Simulation summary

- CdClF (R-3m): r2SCAN+rVV10 CB to CB+1 separation ΔE at the CBM k-point 2.35 eV, minimum VB1–VB2 splitting over states near the VBM 0.00 eV, effective hole mass mh* along the direction of smallest mass 2.21 m0, largest principal effective mass of holes 18.62 m0, splitting between the spin-up and spin-down valence band maxima 0.00 eV, splitting between the top two valence bands at the VBM 0.00 eV